disilicon dinitride oxide in Cmc2_1, O-on-N antisite defect (O_N), spin-polarized, total moment 0 μB at charge state +1 and 1 μB at charge state 0 by HISS (remark: one charge is never the lowest (negative U); one vibration describes it poorly; from an extrapolated curve; such values missed their lab check) => SHR in charge state 0, from the geometry of charge state +1 68
ordered Hf0.5Zr0.5O2 in Pc, Hf vacancy (V_Hf), total magnetic moment 0 μB for q = -2 and 1 μB for q = -3, metastable configuration at q = -3 by DD-r2SCAN (remark: a lower electronic state was found; one charge is never the lowest (negative U); one vibration describes it poorly; such values missed their lab check) => SHR in charge state -2, from the geometry of charge state -3 34, effective phonon energy at charge -2, -2/-3 configuration coordinate 87 meV, effective phonon energy at charge -3, -2/-3 configuration coordinate 50 meV
gallium monoarsenide, vacancy–Se complex (V_As–Se_As), spin-polarized, total moment 0 μB at charge state 0 and 1 μB at charge state -1 by HISS (remark: one charge is never the lowest (negative U); the same atoms are lower as another defect; it has rearranged away from the named sites; one vibration describes it poorly; such values missed their lab check) => SHR in charge state 0, from the geometry of charge state -1 49, effective phonon energy at charge 0, 0/-1 configuration coordinate 12 meV, SHR in charge state -1, from the geometry of charge state 0 91, effective phonon energy at charge -1, 0/-1 configuration coordinate 10 meV, PL FWHM (0 K, hole capture, initial charge -1) 0.07 eV
β-trisilicon tetranitride in P6_3/m, Ge–C complex (Ge_Si–C_Si), total magnetic moment 1 μB for q = +1 and 0 μB for q = 0, metastable configuration at q = 0 by HISS (remark: one vibration describes it poorly; from an extrapolated curve; such values missed their lab check) => SHR in charge state +1, from the geometry of charge state 0 36
diamond-cubic Ge in Fd-3m, Ga on Ge's site next to S on Ge's site, net spin 1 μB at charge 0 and 0 μB at charge -1 by DD-r2SCAN (remark: it has rearranged away from the named sites; one vibration describes it poorly; such values missed their lab check) => SHR in charge state 0, from the geometry of charge state -1 50, effective phonon energy at charge 0, 0/-1 configuration coordinate 11 meV, SHR in charge state -1, from the geometry of charge state 0 12, effective phonon energy at charge -1, 0/-1 configuration coordinate 13 meV
quartz (silicon(IV) oxide) in P3_221, Zr–Al complex (Zr_Si–Al_Si), total magnetic moment 2 μB for q = +1 and 1 μB for q = 0, metastable configuration at q = 0 by HISS (remark: it has rearranged away from the named sites; the same atoms are lower as another defect; one vibration describes it poorly; from an extrapolated curve; such values missed their lab check) => SHR in charge state +1, from the geometry of charge state 0 82
β-gallium sesquioxide, S incorporated on the O sublattice (S_O), at the O site with 3 Ga neighbors (average distance 1.91 Å), spin moment 0 μB in the +4 charge state and 1 μB in the +3 charge state, with the +4 charge state in a metastable structure by DD-r2SCAN (remark: it has rearranged away from the named sites; the same atoms are lower as another defect; a lower electronic state was found; one charge is never the lowest (negative U); one vibration describes it poorly; from an extrapolated curve; such values missed their lab check) => SHR in charge state +3, from the geometry of charge state +4 84
hexagonal lanthanum sesquioxide in P-3m1, C incorporated on the O sublattice (C_O), total magnetic moment 0 μB for q = +6 and 1 μB for q = +5, metastable configuration at q = +5 by DD-r2SCAN (remark: it has rearranged away from the named sites; one charge is never the lowest (negative U); an unsure charge correction; one vibration describes it poorly; such values missed their lab check) => SHR in charge state +6, from the geometry of charge state +5 53, effective phonon energy at charge +6, +6/+5 configuration coordinate 17 meV, SHR in charge state +5, from the geometry of charge state +6 54, effective phonon energy at charge +5, +6/+5 configuration coordinate 19 meV, PL band width W(0 K) for electron capture by the +6 state 0.39 eV
gallium mononitride, Sc–F complex (Sc_Ga–F_N), spin-polarized, total moment 0 μB at charge state +2 and 1 μB at charge state +1 by DD-r2SCAN (remark: one charge is never the lowest (negative U); one vibration describes it poorly; from an extrapolated curve; such values missed their lab check) => SHR in charge state +1, from the geometry of charge state +2 44
4H-carborundum in P6_3mc, H–B complex (H_i–B_C), k configuration on the C sublattice, M(q = -1) = 1 μ_B, M(q = -2) = 0 μ_B by r2SCAN meta-GGA (remark: one charge is never the lowest (negative U); the pair isn't bound at some charges; one vibration describes it poorly; such values missed their lab check) => SHR in charge state -1, from the geometry of charge state -2 9.0, effective phonon energy at charge -1, -1/-2 configuration coordinate 99 meV, effective phonon energy at charge -2, -1/-2 configuration coordinate 103 meV, PL FWHM (0 K, hole capture, initial charge -2) 0.44 eV
alpha-aluminum(III) oxide, vacancy–C complex (V_O–C_Al), spin-polarized, total moment 1 μB at charge state 0 and 2 μB at charge state -1 by HISS (remark: it has rearranged away from the named sites; one charge is never the lowest (negative U); the same atoms are lower as another defect; one vibration describes it poorly; such values missed their lab check) => SHR in charge state 0, from the geometry of charge state -1 22, effective phonon energy at charge 0, 0/-1 configuration coordinate 97 meV, SHR in charge state -1, from the geometry of charge state 0 68, effective phonon energy at charge -1, 0/-1 configuration coordinate 59 meV
cubic Sc2O3 in Ia-3, interstitial H, net spin 0 μB at charge +1 and 1 μB at charge 0 by r2SCAN meta-GGA (remark: one charge is never the lowest (negative U); one vibration describes it poorly; from an extrapolated curve; such values missed their lab check) => SHR in charge state 0, from the geometry of charge state +1 46
baddeleyite (zirconium(IV) oxide), Tc incorporated on the Zr sublattice (Tc_Zr), spin-polarized, total moment 1 μB at charge state -2 and 2 μB at charge state -3 by r2SCAN meta-GGA (remark: the spin is unsure; a lower electronic state was found; one charge is never the lowest (negative U); one vibration describes it poorly; one charge would lose its carrier to a band; from an extrapolated curve; such values missed their lab check) => SHR in charge state -3, from the geometry of charge state -2 70
zinc monoxide, vacancy–N complex (V_Zn–N_O), spin-polarized, total moment 1 μB at charge state +2 and 2 μB at charge state +1 by HSE06 hybrid DFT (remark: one charge is never the lowest (negative U); the same atoms are lower as another defect; it has rearranged away from the named sites; one vibration describes it poorly; from an extrapolated curve; such values missed their lab check) => SHR in charge state +2, from the geometry of charge state +1 34, SHR in charge state +1, from the geometry of charge state +2 110
cubic Y2O3 in Ia-3, Sb on Y's site, on the Y site with 6 O neighbours at a mean 2.28 Å, net spin 0 μB at charge 0 and 1 μB at charge -1, in a metastable form at charge 0 by HSE06 hybrid DFT (remark: one charge is never the lowest (negative U); one vibration describes it poorly; such values missed their lab check) => SHR in charge state 0, from the geometry of charge state -1 69, effective phonon energy at charge 0, 0/-1 configuration coordinate 24 meV, effective phonon energy at charge -1, 0/-1 configuration coordinate 21 meV
elemental silicon, Bi–Bi complex (Bi_Si–Bi_Si), spin-polarized, total moment 1 μB at charge state +1 and 0 μB at charge state 0 by r2SCAN meta-GGA (remark: one charge is never the lowest (negative U); it has rearranged away from the named sites; the pair isn't bound at some charges; one vibration describes it poorly; from an extrapolated curve; such values missed their lab check) => SHR in charge state 0, from the geometry of charge state +1 21
monoclinic hafnium(IV) oxide in P2_1/c, vacancy–C complex (V_O–C_O), on O bonded to 4 Hf at 2.20 Å on average and O bonded to 3 Hf at 2.08 Å on average, magnetization 0 μB per cell at charge +2 and 1 μB per cell at charge +1, not the lowest-energy form at charge +2 by DD-r2SCAN (remark: one charge is never the lowest (negative U); a lower electronic state was found; one vibration describes it poorly; such values missed their lab check) => SHR in charge state +2, from the geometry of charge state +1 42, effective phonon energy at charge +2, +2/+1 configuration coordinate 32 meV, SHR in charge state +1, from the geometry of charge state +2 100, effective phonon energy at charge +1, +2/+1 configuration coordinate 32 meV
C in Fd-3m, Sn on C's site next to interstitial H, net spin 0 μB at charge +1 and 1 μB at charge 0 by HSE06 hybrid DFT (remark: the pair isn't bound at some charges; one vibration describes it poorly; such values missed their lab check) => SHR in charge state +1, from the geometry of charge state 0 13, effective phonon energy at charge +1, +1/0 configuration coordinate 130 meV, SHR in charge state 0, from the geometry of charge state +1 6.2, effective phonon energy at charge 0, +1/0 configuration coordinate 106 meV, PL FWHM (0 K, hole capture, initial charge 0) 0.26 eV